the aqueous reaction CH3C(O)OOH + SiH(OSiH3)3 → CH3COOH + Si(OH)(OSiH3)3, undissociated molecules at 1 mol/L in pure water, no explicit solvent by ωB97M-V/C-PCM//B3LYP-D4 (remark: checked against only a few measurements) → Gibbs energy of reaction at 25 °C -442.2 kJ/mol
solution-phase reaction CH3C(O)OOH + Si(OH)2(SiH3)2 → CH3COOH + Si(OH)2(SiH3)(OSiH3) (solvent: water), non-ionized species at 1 mol·L⁻¹ in pure water, solvent not modeled explicitly by ωB97M-V/C-PCM//B3LYP-D4 (remark: checked against only a few measurements) → Gibbs energy of reaction at 25 °C -550.0 kJ/mol
solution-phase reaction Si(CH3)(OSiH3)3 + H2O2 → Si(OCH3)(OSiH3)3 + H2O (solvent: water), non-ionized species at 1 mol·L⁻¹ in pure water, solvent not modeled explicitly by ωB97M-V/SMD//B3LYP-D4 (remark: checked against only a few measurements) → Gibbs energy of reaction at 25 °C -322.6 kJ/mol, electronic energy of reaction -341.7 kJ/mol
solution-phase reaction HF + SnH3(SiH3) → SiH3F + SnH4 (solvent: water), non-ionized species at 1 mol·L⁻¹ in pure water, solvent not modeled explicitly by ωB97M-V/C-PCM//B3LYP-D4 (remark: checked against only a few measurements) → Gibbs energy of reaction at 25 °C -92.6 kJ/mol
solution-phase reaction Cl2 + SiH2(SiH3)2 → SiH3Cl + SiH2Cl(SiH3) (solvent: water), non-ionized species at 1 mol·L⁻¹ in pure water, solvent not modeled explicitly by r2SCAN-D4/SMD//B3LYP-D4 (remark: checked against only a few measurements) → Gibbs energy of reaction at 25 °C -347.9 kJ/mol
solution-phase reaction HF + Si(OH)3(CH2Cl) → CH3Cl + SiF(OH)3 (solvent: water), non-ionized species at 1 mol·L⁻¹ in pure water, solvent not modeled explicitly by ωB97M-V/SMD//B3LYP-D4 (remark: checked against only a few measurements; the continuum hydrates HF too weakly) → Gibbs energy of reaction at 25 °C -146.3 kJ/mol, electronic energy of reaction -140.7 kJ/mol
the aqueous reaction H2O2 + [SiH2(OH)(BH3)]⁻ → H2O + [SiH2(OH)(OBH3)]⁻, undissociated molecules at 1 mol/L in pure water, no explicit solvent by ωB97M-V/C-PCM//B3LYP-D4 (remark: checked against only a few measurements) → Gibbs energy of reaction at 25 °C -475.6 kJ/mol
solution-phase reaction H2O2 + SiH2(SiH3)2 → SiH2(OOH)(SiH3) + SiH4 (solvent: water), non-ionized species at 1 mol·L⁻¹ in pure water, solvent not modeled explicitly by LC-ωPBE-D3(BJ)/SMD//B3LYP-D4 (remark: checked against only a few measurements) → Gibbs energy of reaction at 25 °C -39.5 kJ/mol
solution-phase reaction Br2 + GaCl2(AsH2)(H2O) → AsH2Br + GaBrCl2(H2O) (solvent: water), non-ionized species at 1 mol·L⁻¹ in pure water, solvent not modeled explicitly by r2SCAN-D4/SMD//B3LYP-D4 (remark: checked against only a few measurements) → Gibbs energy of reaction at 25 °C -203.6 kJ/mol
H2O + Zn(OH)(OSn(OH)3)(H2O)2 → Sn(OH)4 + Zn(OH)2(H2O)2 in aqueous solution, non-ionized species at 1 mol·L⁻¹ in pure water, solvent not modeled explicitly by DLPNO-CCSD(T)/CBS//B3LYP-D4 plus ωB97M-V/SMD solvation (remark: checked against only a few measurements) → Gibbs energy of reaction at 25 °C -0.9 kJ/mol
reaction H3PO4 + SiF3(OS(O)2(OH)) → SiF3(OP(O)(OH)2) + H2SO4 in aqueous solution, non-ionized species at 1 mol·L⁻¹ in pure water, solvent not modeled explicitly by ωB97M-V/C-PCM//B3LYP-D4 (remark: checked against only a few measurements) → Gibbs energy of reaction at 25 °C -22.9 kJ/mol
aqueous-phase reaction HF + Si(CH3)3(OSi(OH)3) → SiF(CH3)3 + Si(OH)4, non-ionized species at 1 mol·L⁻¹ in pure water, solvent not modeled explicitly by LC-ωPBE-D3(BJ)/SMD//B3LYP-D4 (remark: checked against only a few measurements; the continuum hydrates HF too weakly) → Gibbs energy of reaction at 25 °C -35.2 kJ/mol
solution-phase reaction HF + SiF(OH)(SiH3)2 → SiF2(OH)(SiH3) + SiH4 (solvent: water), non-ionized species at 1 mol·L⁻¹ in pure water, solvent not modeled explicitly by PBE0-D3(BJ)/SMD//B3LYP-D4 (remark: checked against only a few measurements; the continuum hydrates HF too weakly) → Gibbs energy of reaction at 25 °C -139.0 kJ/mol
aqueous reaction H3PO4 + Y(OH)2(OYCl2(H2O))(H2O) → YCl2(OP(O)(OH)2)(H2O) + Y(OH)3(H2O), non-ionized species at 1 mol·L⁻¹ in pure water, solvent not modeled explicitly by ωB97M-V/C-PCM//B3LYP-D4 (remark: checked against only a few measurements) → Gibbs energy of reaction at 25 °C 8.3 kJ/mol
solution-phase reaction HF + Ge(OH)3(SiH3) → GeF(OH)3 + SiH4 (solvent: water), non-ionized species at 1 mol·L⁻¹ in pure water, solvent not modeled explicitly by LC-ωPBE-D3(BJ)/SMD//B3LYP-D4 (remark: checked against only a few measurements; the continuum hydrates HF too weakly) → Gibbs energy of reaction at 25 °C -48.1 kJ/mol
aqueous reaction H2O2 + H8Si4 (SMILES [SiH2]1[SiH2][SiH2][SiH2]1) → H2O + H8OSi4 (SMILES O1[SiH2][SiH2][SiH2][SiH2]1), non-ionized species at 1 mol·L⁻¹ in pure water, solvent not modeled explicitly by PBE0-D3(BJ)/SMD//B3LYP-D4 (remark: checked against only a few measurements) → Gibbs energy of reaction at 25 °C -493.6 kJ/mol
solution-phase reaction H2O2 + GeH3(OH) → H2O + GeH3(OOH) (solvent: water), non-ionized species at 1 mol·L⁻¹ in pure water, solvent not modeled explicitly by ωB97M-V/C-PCM//B3LYP-D4 (remark: checked against only a few measurements) → Gibbs energy of reaction at 25 °C 7.1 kJ/mol
solution-phase reaction HF + GeH4 → GeH3F + H2 (solvent: water), non-ionized species at 1 mol·L⁻¹ in pure water, solvent not modeled explicitly by LC-ωPBE-D3(BJ)/SMD//B3LYP-D4 (remark: checked against only a few measurements; the continuum hydrates HF too weakly) → Gibbs energy of reaction at 25 °C -26.1 kJ/mol
H2O + Ti(OH)3(OHf(OH)3) → Hf(OH)4 + Ti(OH)4 (in water), non-ionized species at 1 mol·L⁻¹ in pure water, solvent not modeled explicitly by ωB97M-V/SMD//B3LYP-D4 (remark: checked against only a few measurements) → Gibbs energy of reaction at 25 °C 13.5 kJ/mol, electronic energy of reaction 45.4 kJ/mol
the aqueous reaction H2O2 + GeHF2(GeH3) → H2O + GeHF2(OGeH3), undissociated molecules at 1 mol/L in pure water, no explicit solvent by ωB97M-V/SMD//B3LYP-D4 (remark: checked against only a few measurements) → Gibbs energy of reaction at 25 °C -366.8 kJ/mol, electronic energy of reaction -381.5 kJ/mol
H3PO4 + Si(OH)(OSiH3)2(NHSiH3) → Si(OH)(OSiH3)(NHSiH3)(OP(O)(OH)2) + SiH3(OH) in water, non-ionized species at 1 mol·L⁻¹ in pure water, solvent not modeled explicitly by DLPNO-CCSD(T)/CBS//B3LYP-D4 plus ωB97M-V/SMD solvation (remark: checked against only a few measurements) → Gibbs energy of reaction at 25 °C 10.0 kJ/mol
H2O2 + Ge(OH)3(OGe(OH)3) → Ge(OH)3(OOH) + Ge(OH)4 (in water), non-ionized species at 1 mol·L⁻¹ in pure water, solvent not modeled explicitly by DLPNO-CCSD(T)/CBS//B3LYP-D4 plus ωB97M-V/SMD solvation (remark: checked against only a few measurements) → Gibbs energy of reaction at 25 °C 13.1 kJ/mol
solution-phase reaction H2O2 + Si(OH)(SiH3)2(SnH3) → H2O + Si(OH)(SiH3)(SnH3)(OSiH3) (solvent: water), non-ionized species at 1 mol·L⁻¹ in pure water, solvent not modeled explicitly by LC-ωPBE-D3(BJ)/SMD//B3LYP-D4 (remark: checked against only a few measurements) → Gibbs energy of reaction at 25 °C -503.5 kJ/mol
solution-phase reaction HF + SiH(OH)2(SiH3) → SiF(OH)2(SiH3) + H2 (solvent: water), non-ionized species at 1 mol·L⁻¹ in pure water, solvent not modeled explicitly by ωB97M-V/C-PCM//B3LYP-D4 (remark: checked against only a few measurements) → Gibbs energy of reaction at 25 °C -131.7 kJ/mol